DFT results

formula & space group & case & functional & remark & result & expt. \\
\hline
AgBaGeLiSe4 & I-4 & - & PBEsol & - & calculated bandgap energy 0.60 eV & - \\
lanthanum aluminium oxide & I4/mcm & (100)-oriented surface, d_slab = 10.8 Å & PBEsol+D3 & - & electron affinity 2.50 eV & - \\
GeO4Ti & Cmmm & (100)-oriented surface, d_slab = 6.4 Å & PBEsol & - & specific surface energy 0.47 J/m² & - \\
Ir2ZnSi2 & P-3m1 & neutral Si vacancy, 30-atom cell & PBE & - & N(E) within ~0.4 eV of E_F 0.354 states/eV per atom & - \\
t-tellurium & - & - & PBEsol & - & length of lattice vector a 4.297 Å; lattice parameter c 5.950 Å; crystallographic density D_x 6.681 g/cm³; average distance from each atom to its closest neighbor 2.904 Å; shortest interatomic distance d_min 2.904 Å & a = 4.457, c = 5.927 Å (hexagonal), density = 6.24 g/cm³ (hexagonal-rhombohedral, metallic) \\
Cd3Hg3Mg2Se8 & P222 & neutral native Se interstitial (Se_{i}), supercell size: 32 atoms & PBE & - & max. displacement of host atoms 1.044 Å & - \\
SnGeSeTe & Pmc21 & sheet, 2 layers & HSE06@PBE & doubtful & electron affinity 3.38 eV & - \\
2H-stannic sulfide & P-3m1 & - & PBEsol+D3(BJ) & - & cell volume per atom 21.2 Å³/atom & - \\
chalcopyrite silver gallium disulfide & I-42d & (110)-oriented surface, d_slab = 4.0 Å & PET-OMat-S (machine-learned potential) & - & specific surface energy 0.28 J/m² & - \\
Al5As4Sb & I-4m2 & - & PBEsol & - & c33 99.58 GPa; c44 46.77 GPa; ν_VRH 0.271; Vickers hardness H_V from an empirical formula 5.524 GPa; polycrystalline longitudinal sound velocity 5.518 km s⁻¹; transverse elastic wave velocity in the polycrystal 3.091 km s⁻¹ & - \\
Ni & Fm-3m & (111) surface, 4.0 Å film & PBE & - & N(E) within ~0.2 eV of E_F 1.738 states/eV per atom; spin polarization near the Fermi level -79.54 %; largest local spin magnetic moment μ_spin 0.711 Bohr magnetons & - \\
cubic indium monophosphide & F-43m & - & LDA & - & calculated largest gap near E_F 0.588 eV; calculated energy separation between the highest filled and lowest empty states 0.588 eV & band gap = 1.34 eV (zincblende, 300 K, direct) \\
CoPtSi2 & P21 & (001) surface, 9.4 Å film & PBE & - & N(E) within ~0.2 eV of E_F 0.578 states/eV per atom & - \\
BP & - & Ge substituting for B in a sheet, 1 in 16 & PBE & doubtful & electron affinity 4.97 eV & - \\
NbO4Ti & I-4m2 & (100)-oriented surface, d_slab = 7.8 Å & PBEsol & - & work function φ 3.82 eV & - \\
hexagonal Na3Bi & P63/mmc & neutral Na vacancy (11-fold site), 24-atom cell & PBEsol & - & calculated energy separation between the highest filled and lowest empty states 0.000 eV & - \\